We ran HSE06 (partly with r2SCAN force constants) + T-matrix on a vacancy on C's site in 4H-carborundum (P63mc) (4H host, defect with net charge +2 on the hexagonal carbon lattice site) (remark: not checked against measurements; the defect's scattering is probably a little low; a weak resonance can come from the cell's size; from a small supercell, whose images affect the defect strongly; a lower structure may have been missed; this charge state may not be the stable one) and found that its resonant phonon-scattering frequency is 5.4 THz.